Ru₂Cu₄Al₅In₃ (C2, No. 5); PET-OMat-S (machine-learned potential); heat of formation -0.1 eV per atom
YTlB₂O₆ (R3̄, No. 148); GGA-PBEsol; heat of formation -2.4 eV per atom
Mg₂CuScSe₄ (I4̄, No. 82), P = 6 GPa; GGA-PBEsol (remark: doubtful); hole effective mass (harmonic mean over directions) 1.614 m_0
Lu₂GeTe (I4̄2d, No. 122); PET-OMat-S (machine-learned potential); mean atomic volume 36 Å³/atom